First-principles data

formula, space group, system, theory, remark, hole effective mass mh* harmonically averaged over directions [m_0]
GeSe2, I-42d, at 6 GPa, PBEsol, -, 0.245
orthorhombic MgZnNa4Si2Se8, Amm2, -, r²SCAN, doubtful, 1.071
orthorhombic HfO2, Pmn21, shear strain of +3.38% between the [100] and [010] directions, r²SCAN, doubtful, 3.269
C12H14N4O6Zn, P-1, -, r2SCAN+D3(BJ), doubtful, 2.805
hexagonal PtSSe, P63mc, with the lattice vectors of HfSSe, SCAN+rVV10, -, 1.159
orthorhombic In2O3, Cmc21, "+3% biaxial strain parallel to (001), zero out-of-plane strain", HSEsol, doubtful, 3.291
cubic Ca2NbIrO6, Fm-3m, -, PBEsol, doubtful, 1.389
AlSbSe, P21/m, -, LDA, -, 0.796
tetragonal Ca2HfTiO6, I4/m, -, vdW-DF2, doubtful, 0.779
orthorhombic Ga2STe2, Imm2, -, TASK, -, 0.461
orthorhombic Ba3Ti2O7, Imm2, -3% (010) biaxial strain, rSCAN, doubtful, 1.314
monoclinic Si2SSe3, C2/m, "C2/m configuration, 50% heteroatomic pairs", HLE17, doubtful, 2.212